Zn4Te3Se (space group P-43m), interstitial Na | the study of a defect (r²SCAN+rVV10, against HSE06's band edges) | defect formation enthalpy at mid-gap EF under the growth conditions most favourable to the defect: 0.66 eV | interstitial E_f at EF = Eg/2 (elemental chemical potential): -0.47 eV
V5GeSi2 (space group I4/mcm), (101) surface | DFT-PBEsol | specific surface energy: 2.8 J m-2
Cd3ZnO4 (space group Pmn21) | DD-r²SCANH with spin-orbit coupling | lowest direct band-to-band transition energy minus band gap in DD-r2SCANH: 0.00 eV
intermetallic Pd₃Ag₂ (space group R-3m, rhombohedral) | DFT-r2SCAN | atomic volume: 16 A^3/atom
Li₂ZnSiS₄ (space group Pmn2₁, orthorhombic) | DFT-HSE06 | calculated Eg (direct): 4.09 eV
Zr7N8 (space group P-1) | OFR2 | theoretical density: 6.63 g/cm³ | electronic DOS g(EF): 0.23 per eV per atom
MgZn₂Se₃ (magnesium zinc selenide) (space group Cc, monoclinic), (101) facet | DFT-r2SCAN | specific surface energy: 0.5 J m-2
MgCd₄Te₅ (magnesium cadmium telluride) (space group I-4m2, tetragonal) | the study of doping limits (r²SCAN+rVV10, against HSE06's band edges) | n-type Fermi-level pinning position below the conduction band edge: -0.13 eV | p-type doping limit above the VBM: -0.02 eV | higher of the two doping limits, each measured into the gap from its band edge: -0.02 eV
ZrMo2O8 (space group C2/c) | HSE06 with spin-orbit coupling where it matters, at 300 K | HSE06 electron DOS mass: 1.66 mₑ
K₃BiTe₃ (potassium bismuth telluride) (space group P2₁3, cubic) | r²SCAN+rVV10, harmonic | frequency of the lowest-lying optic mode at the Brillouin-zone centre (r²SCAN, imaginary taken as negative): 25 1/cm | largest vibrational wavenumber at the Brillouin-zone centre (r2SCAN, LO shift omitted): 149 1/cm | r2SCAN minimum phonon frequency ω_min over cell-doubling modes (< 0 if imaginary): 19 1/cm | r2SCAN most negative phonon frequency (0 if no imaginary modes): 0 1/cm | max. phonon freq. (r2SCAN): 155 1/cm | average phonon frequency (r2SCAN): 90 1/cm
intermetallic LaIr (space group Cmcm, orthorhombic) | DFT-r2SCAN | atomic volume: 24 A^3/atom
Zn₃BeTe₄ (zinc beryllium telluride) (space group P-43m, cubic), (331) facet | r²SCAN+rVV10 | specific surface energy: 0.6 J m-2